First-principles data

* GdNi2Ge2 (space group I4/mmm): BEEF-vdW density of states within about 0.2 eV of the Fermi energy 0.717 states/eV per atom, degree of spin polarisation around EF -14.28 %, highest spin magnetic moment among all atomic sites 6.781 μ_B
* FeCoPI, atomically thin sheet, +1% biaxial strain in its plane: DFT-r2SCAN density of states within about 0.2 eV of the Fermi energy 0.600 states/eV per atom
* Mg4GaPb5 (space group P4/mmm): mBEEF density of states within about 0.2 eV of the Fermi energy 0.412 states/eV per atom
* TaWMoS6 (space group Cm), +2% biaxial strain in the (001) plane, other dimensions held: DFT (LDA) density of states within about 0.2 eV of the Fermi energy 0.299 states/eV per atom
* tetragonal U3Si: PBEsol+SOC density of states within about 0.2 eV of the Fermi energy 2.203 states/eV per atom, relative total energy (Pm-3m phase taken as zero) -32.11 meV per atom
* Zr2RuGe2 (space group P4/mbm), -1% uniaxial strain along [110]: r²SCAN+SOC density of states within about 0.2 eV of the Fermi energy 0.300 states/eV per atom, ΔE vs. the undeformed cell 1.497 meV per atom, axial stress under uniaxial loading (tensile positive) -2.726 GPa
* monoclinic CoGe: DFT-r2SCAN density of states within about 0.2 eV of the Fermi energy 0.502 states/eV per atom
* Ba2PtFeZn6 (space group Fm-3m), at 2 GPa: MGGAC density of states within about 0.2 eV of the Fermi energy 0.472 states/eV per atom
* Mn6RuPd (space group Pm-3): DFT-PBEsol (remark: not the ground state) density of states within about 0.2 eV of the Fermi energy 1.425 states/eV per atom, degree of spin polarisation around EF 5.98 %, highest spin magnetic moment among all atomic sites 0.944 μ_B
* Cr3BP (space group Cmcm), on the lattice of Cr3CP: DFT-PBEsol density of states within about 0.2 eV of the Fermi energy 1.060 states/eV per atom
* WN (space group P63/mmc): r²SCAN-L density of states within about 0.2 eV of the Fermi energy 0.529 states/eV per atom
* NiMo5Ir2 (space group P-4m2): DFT-PBEsol density of states within about 0.2 eV of the Fermi energy 1.017 states/eV per atom
* InAlPSb (space group Pmmm), on the lattice of InGaPSb: WC density of states within about 0.2 eV of the Fermi energy 0.502 states/eV per atom
* Ti3Mo3CN2 (space group P31m), on the lattice of Zr3Ti3CN2: DFT-HSE06 density of states within about 0.2 eV of the Fermi energy 0.334 states/eV per atom
* SrMgAg2In2 (space group P-3m1), +1% biaxial strain in the (0001) plane: r²SCAN+SOC density of states within about 0.2 eV of the Fermi energy 0.399 states/eV per atom, average in-plane stress (σxx + σyy)/2 (tensile > 0) 1.399 GPa
* VMoSe4 (space group Cm): r²SCAN+SOC density of states within about 0.2 eV of the Fermi energy 0.573 states/eV per atom
* Sr2Pd2Al (space group Fdd2), +2% biaxial strain in the (001) plane: SCAN density of states within about 0.2 eV of the Fermi energy 0.504 states/eV per atom
* AuCu3-type GdSn3: DFT-PBEsol (remark: not the ground state) density of states within about 0.2 eV of the Fermi energy 0.710 states/eV per atom, average band velocity magnitude at EF 5.475 10⁵ m/s, polycrystalline shear modulus in the Voigt-Reuss-Hill approximation 23.26 GPa, isotropic Young's modulus in the Voigt–Reuss–Hill (VRH) scheme 62.25 GPa, elastic stiffness c11 80.80 GPa, elastic stiffness c12 55.68 GPa
* CaIr2In2 (space group I4/mmm): WC density of states within about 0.2 eV of the Fermi energy 0.454 states/eV per atom
* Co3Cu3Sn2 (space group Pmmm), -1% uniaxial strain along [010]: DFT-PBEsol density of states within about 0.2 eV of the Fermi energy 0.934 states/eV per atom, degree of spin polarisation around EF -43.35 %, highest spin magnetic moment among all atomic sites 0.753 μ_B, ΔE vs. the undeformed cell 0.316 meV per atom, axial stress under uniaxial loading (tensile positive) -0.976 GPa
* Hf4TaN4 (space group I4/m): optB88-vdW density of states within about 0.2 eV of the Fermi energy 0.295 states/eV per atom
* Zn6N (space group P-31m): DFT-PBEsol density of states within about 0.2 eV of the Fermi energy 0.334 states/eV per atom
* ordered Ge0.8Si0.2C (space group R3m), at 8 GPa: DFT (LDA) density of states within about 0.2 eV of the Fermi energy 0.197 states/eV per atom
* Ti2Ag3Al3 (space group Pmmm): DFT-HSE06 density of states within about 0.2 eV of the Fermi energy 0.492 states/eV per atom